DFT results

PET-OMat-S (machine-learned potential) predicts that a neutral Hf vacancy in HfZrN2 [P-6m2] (36-atom cell, from the pure elements) has a defect formation energy of 3.74 eV. PW91 gives AuBr$_{2}$IRb [P$\bar{1}$] (remark: doubtful: it includes the strain energy of another functional's geometry) an energy of formation of -0.91 eV per atom.